Calculated properties

With DFT-HSE06, we obtain for antimony incorporated on the gallium sublattice (SbGa) in hexagonal GaN (charge +1, spin 1/2, about C3v symmetry, nucleus: Ga with 4 N at 1.94 to 1.98 Å, 7.34 Å from the atom with the most spin) (remark: the isotropic part lacks core polarization) a ⁶⁹Ga A-tensor eigenvalue of least magnitude of 6.96 MHz, a gallium-69 hyperfine parameter along the principal axis of second-strongest coupling of 6.96 MHz and a gallium-69 hyperfine parameter along the principal axis of strongest coupling of 7.71 MHz.